* HfZrO4 (Pc), Pt on Hf's site, net spin 0 μB at charge -2 and 1 μB at charge -3, in a metastable form at charge -2: r²SCAN (remark: it has rearranged away from the named sites; one charge is never the lowest (negative U); the host also self-traps holes; such energies were too low in their lab check) vertical transition energy for radiative hole capture, initial charge state -3 1.62 eV
* hexagonal lanthanum sesquioxide, Zn_La, total magnetic moment 1 μB for q = 0 and 0 μB for q = -1: r²SCAN (remark: the same atoms are lower as another defect; such energies were too low in their lab check) photon energy of vertical emission on electron capture at charge 0, if radiative 3.30 eV
* m-hafnium(IV) oxide, V_Hf, total magnetization (μB): 1 for q = -1, 0 for q = -2, metastable minimum for q = -2: HISS (remark: one charge is never the lowest (negative U); the host also self-traps holes; such values missed their lab check) vertical transition energy for radiative hole capture, initial charge state -2 1.08 eV, optical ionization energy (vertical) for hole detrapping from charge -1 5.08 eV
* 4H-SiC (P63mc), Cr on Si's site, on the quasi-cubic site of Si, net spin 2 μB at charge 0 and 3 μB at charge -1: r²SCAN (remark: such energies were too low in their lab check) photon energy of vertical emission on electron capture at charge 0, if radiative 0.08 eV, vertical photoionization energy for electron emission from charge state -1 0.75 eV, vertical transition energy for radiative hole capture, initial charge state -1 1.86 eV, optical ionization energy (vertical) for hole detrapping from charge 0 2.53 eV
* β-trisilicon tetranitride, Ti_i, total magnetic moment 1 μB for q = -1 and 0 μB for q = -2: DD-r2SCAN (remark: one charge is never the lowest (negative U); a lower electronic state was found; such values missed their lab check) photon energy of vertical emission on electron capture at charge -1, if radiative 0.42 eV, vertical photoionization energy for electron emission from charge state -2 2.80 eV, vertical transition energy for radiative hole capture, initial charge state -2 4.15 eV, optical ionization energy (vertical) for hole detrapping from charge -1 6.53 eV
* zinc-blende SiGe, N_Si, chemically ordered alloy, total spin moment of 1 μ_B in the 0 charge state and 0 μ_B in the -1 charge state, with the -1 state in a metastable geometry: HSE (remark: the same atoms are lower as another defect; such energies were too low in their lab check) photon energy of vertical emission on electron capture at charge 0, if radiative 0.18 eV, vertical photoionization energy for electron emission from charge state -1 0.25 eV, vertical transition energy for radiative hole capture, initial charge state -1 0.84 eV, optical ionization energy (vertical) for hole detrapping from charge 0 0.91 eV
* diamond cubic elemental silicon (#227), H_i, total magnetization (μB): 1 for q = 0, 0 for q = -1, metastable minimum for q = 0: DD-r2SCAN (remark: one charge is never the lowest (negative U); such values missed their lab check) photon energy of vertical emission on electron capture at charge 0, if radiative 0.49 eV, vertical photoionization energy for electron emission from charge state -1 0.78 eV, vertical transition energy for radiative hole capture, initial charge state -1 0.37 eV, optical ionization energy (vertical) for hole detrapping from charge 0 0.66 eV
* wurtzite GaN (P63mc), vacancy of Ga, net spin 0 μB at charge +1 and 1 μB at charge 0, in a metastable form at charge 0: r²SCAN (remark: the spin is unsure; may be a broken-symmetry spin state; such energies were too low in their lab check) photon energy of vertical emission on electron capture at charge +1, if radiative 1.83 eV, optical ionization energy (vertical) for hole detrapping from charge +1 0.54 eV
* β-gallium sesquioxide (#12), V_O, at the O site with 4 Ga neighbors (average distance 2.01 Å), spin moment 0 μB in the +2 charge state and 1 μB in the +1 charge state, with the +1 charge state in a metastable structure: r²SCAN (remark: one charge is never the lowest (negative U); the host also self-traps holes; such energies were too low in their lab check) vertical transition energy for radiative hole capture, initial charge state +1 2.05 eV
* cubic yttrium sesquioxide, V_O, total magnetic moment 0 μB for q = +2 and 1 μB for q = +1: r²SCAN (remark: such energies were too low in their lab check) photon energy of vertical emission on electron capture at charge +2, if radiative 1.43 eV, vertical photoionization energy for electron emission from charge state +1 3.37 eV
* indium gallium zinc oxide (#10), V_O, cation-ordered model, O sublattice site surrounded by 3 In + 1 Zn at 2.12 Å on average, spin moment 1 μB at charge +1 and 0 μB at charge 0, higher-energy local minimum at charge 0: DD-r2SCAN (remark: one charge is never the lowest (negative U); such values missed their lab check) photon energy of vertical emission on electron capture at charge +1, if radiative 0.05 eV, vertical photoionization energy for electron emission from charge state 0 2.23 eV, vertical transition energy for radiative hole capture, initial charge state 0 1.85 eV, optical ionization energy (vertical) for hole detrapping from charge +1 4.03 eV
* diamond-cubic germanium, Ni_Ge, total magnetic moment 2 μB for q = 0 and 1 μB for q = -1: DD-r2SCAN (remark: the spin is unsure; such values missed their lab check) photon energy of vertical emission on electron capture at charge 0, if radiative 0.43 eV, optical ionization energy (vertical) for hole detrapping from charge 0 0.27 eV
* carbon (#227), Fe_C, total magnetic moment 0 μB for q = 0 and 1 μB for q = -1: DD-r2SCAN (remark: such values missed their lab check) photon energy of vertical emission on electron capture at charge 0, if radiative 1.25 eV, vertical photoionization energy for electron emission from charge state -1 1.74 eV, vertical transition energy for radiative hole capture, initial charge state -1 3.84 eV, optical ionization energy (vertical) for hole detrapping from charge 0 4.34 eV
* m-zirconium(IV) oxide, S_O, at the O site with 3 Zr neighbors (average distance 2.09 Å), spin moment 1 μB in the +3 charge state and 0 μB in the +2 charge state, with the +2 charge state in a metastable structure: HSE (remark: it has rearranged away from the named sites; one charge is never the lowest (negative U); such energies were too low in their lab check) photon energy of vertical emission on electron capture at charge +3, if radiative 3.11 eV, vertical photoionization energy for electron emission from charge state +2 5.21 eV
* α-quartz SiO2 (P3221), Be on Si's site, net spin 1 μB at charge +1 and 0 μB at charge 0: r²SCAN (remark: the same atoms are lower as another defect; the spin is unsure; such energies were too low in their lab check) photon energy of vertical emission on electron capture at charge +1, if radiative 5.48 eV, optical ionization energy (vertical) for hole detrapping from charge +1 1.13 eV
* Si2N2O (Cmc21), Al on Si's site, net spin 2 μB at charge +1 and 1 μB at charge 0: HISS (remark: such values missed their lab check) photon energy of vertical emission on electron capture at charge +1, if radiative 5.75 eV, optical ionization energy (vertical) for hole detrapping from charge +1 1.68 eV